| crystal | space group | theory | smallest first-neighbour distance of barium [Å] | longest Ba bond length in the first coordination shell [Å] |
|---|---|---|---|---|
| Ba2LaNbO6 | C2/m | hybrid DFT (HSE06) | 2.687 | 2.814 |